First-principles data

bare RuAl(110), surface Ru atom (bonded to 6 Al and 4 Ru, and to C and Si of the adsorbate; 0.2 Å above the adsorbate-free surface's top heavy atom) beside reacted SiMe3Cl (split into C2H6Si (on Ru), CH3 (on Ru) and Cl (on Al and Ru)), coverage 1.00 per nm² by PBEsol ΔSCF on r2SCAN+rVV10 geometries (remark: its lab check passed, but had no case like this; other products may be lower) => ΔBE(Ru 3d5/2) vs. the substrate peak 0.41 eV